Computed values

When MgMn3TiO8 (C2/m) is calculated with HSE06 hybrid DFT, the computed band gap Eg is 2.38 eV.
We ran HSE06 hybrid DFT on CuMn(SeO4)2 (C2/m) and found that its computed band gap Eg is 3.07 eV.
When Pd6AlBi (P4/mmm) is calculated with HSE06 hybrid DFT, the computed band gap Eg is 0.00 eV.
We ran r2SCAN meta-GGA on HfCuZn (P-6m2) and found that its computed band gap Eg is 0.00 eV.
We ran HSE06 hybrid DFT on Sc6SiSe2S3 (C2/m) and found that its computed band gap Eg is 0.00 eV.
We ran r2SCAN+U on Rb3Cu2FeCl9 (C2/m) and found that its computed band gap Eg is 0.00 eV.
When C6H6AgBF4N4 (Pc) is calculated with r2SCAN+rVV10, the computed band gap Eg is 3.65 eV.
When CsPBr3 (P-1) is calculated with r2SCAN+rVV10, the computed band gap Eg is 1.91 eV.
We ran HSE06 hybrid DFT on Fr2MoF5 (P4/mmm) and found that its computed band gap Eg is 3.62 eV.
We ran HSE06 hybrid DFT on NaCoAsCl6 (P312) and found that its computed band gap Eg is 3.70 eV.
When ZrPd9Bi2 (P4/mmm) is calculated with r2SCAN meta-GGA, the computed band gap Eg is 0.00 eV.
When Mg2As (I4/mmm) is calculated with HSE06 hybrid DFT, the computed band gap Eg is 0.00 eV.